Calculations on a neutral B atom on In's site in adsorbate-free InP(001) in the 2×4 mixed-dimer structure (2.77 nm² supercell) with HSE06-D3(BJ)//r2SCAN+rVV10 (remark: r2SCAN+rVV10 missed its lab check; includes a rearrangement of the surface) yield a segregation energy from the sixth atomic layer to the second atomic layer (a fourfold site next to one cation) (negative if favourable) of -0.29 eV.